When an ordered monolayer of the sulfonic acid C12H26O3S (R-SO3H → RSO3* + ½ H2, R = dodecyl) on adsorbate-free Cu(100) surface (molecular coverage 4.51 nm⁻², 2 per periodic cell) is calculated with r2SCAN+rVV10 on rev-vdW-DF2 geometries (remark: not checked against measurements), the average reaction energy per adsorbate (uncoated surface and gas as reference, negative = favourable) is -2.67 eV and the Φ_bare is 4.65 eV.